Simulation summary

CuAu-ordered AlGaAs2 (P-4m2); HSE06 hybrid DFT (remark: doubtful: it includes the strain energy of another functional's geometry); alloy formation enthalpy from the F-43m parent compounds GaAs and AlAs: 2.649 meV/atom